DFT results

[PBEsol on HSE06 geometries] rutile SnO2 (P42/mnm, no. 136), nitrogen-indium pair (NO–InSn), charge +3, spin 1/2, about C1 symmetry: net spin on all the In atoms = 0.02 electrons, net spin on all the N atoms = 0.53 electrons, net spin on all the O atoms = 0.41 electrons, net spin on all the Sn atoms = 0.03 electrons
[r2SCAN+rVV10] β-Si3N4(0001) with 6.0 NH2 and 6.0 NH per nm², etch step (*N)2(*NH)Si(CF3) + HCl(g) → (*N)2(*NH)SiCl + CHF3(g) (HCl replacing CF3), 1.50 nm² cell (remark: this method missed its lab check on barriers; a higher saddle may lie on the way; a proton is already shared or passed in the adsorbed state): activation barrier (from the adsorbed state) = 2.99 eV
[harmonic transition-state theory on r2SCAN+rVV10//rev-vdW-DF2] N(CH3)2* dissociation to CH3NCH2* + H* over Al-precovered, Al-terminated Al3Ta(110) (17.2 adatoms/nm²), 1.4 nm² cell (remark: the same calculation in rev-vdW-DF2 missed its lab check on clean surfaces' barriers; the surface itself rearranges; the barrier may be too high, as the path starts above the reactants' lowest state; the saddle has no imaginary mode on a rigid slab): log10 of the backward rate constant in s⁻¹ (300 °C, per site at unit coverages) = 4.3
[rev-vdW-DF2] Co2(CO)8(g) + SiH2I2(g) → Co2Si(s) + 8 CO(g) + 2 HI(g) (remark: this method missed its lab check, putting depositions too far uphill): electronic reaction energy = 6.23 eV, reaction free energy with each gas at 1 bar (200 °C) = 0.32 eV, reaction free energy with each gas at 1 bar (300 °C) = -0.80 eV, reaction free energy with each gas at 1 bar (400 °C) = -1.90 eV
[PBEsol on r2SCAN geometries] hexagonal MoP (P-6m2, no. 187), lanthanum diffusion by exchange with a vacancy, on Mo's site, paired with a vacancy of Mo (remark: the same calculation in r2SCAN missed its lab check; a structure wasn't relaxed in its final electronic state; a saddle isn't fully relaxed; an upper bound): activation energy of diffusion at a fixed vacancy concentration = 3.65 eV
[r2SCAN molecular dynamics] fluorinated monoclinic HfO2(-111), with 18.3 F per nm², after adding 3.1 HF per nm², one impact of a neutral 25 eV Ar atom, incident along the normal, on a line that passes 1.60 Å from F 2.5 Å below the top and 0.76 Å from F 3.6 Å below the top, slab at 0 K, depths below the host's highest atom, negative above it (remark: one trajectory, not a mean): depth of the projectile (at 1.2 fs) = -2.50 Å, depth of the projectile (at 7.1 fs) = -1.85 Å, depth of the projectile (at 13 fs) = -1.20 Å, depth of the projectile (at 18.9 fs) = -0.55 Å, depth of the projectile (at 24.9 fs) = 0.10 Å, depth of the projectile (at 30.8 fs) = 0.74 Å
[ωB97X-D3(BJ)] reactant complex (RC) for the ligand-exchange reaction Al(C2H5)2(CH3) + Zn(C2H5)2 → Al(C2H5)3 + Zn(C2H5)(CH3) in the gas phase, singlet: entropy at 298 K and 1 bar relative to the separated reactants = -193.6 J/(mol K), total Hirshfeld charge on the first reactant's atoms = -0.17 e
[HSE06] Si on Ga's site with added H near the interface of amorphous SiO2 on β-Ga2O3(-201), 2.5 Å into the β-Ga2O3 from interface 1 (remark: one site in one model; its depth differs with its charge; not checked against measurements): binding energy (positive if bound) relative to a free H atom (Fermi level at the VBM of β-Ga2O3) = 5.64 eV, binding energy (positive if bound) relative to a free H atom (Fermi level at mid-gap of β-Ga2O3) = 3.54 eV, binding energy (positive if bound) relative to a free H atom (Fermi level at the CBM of β-Ga2O3) = 1.44 eV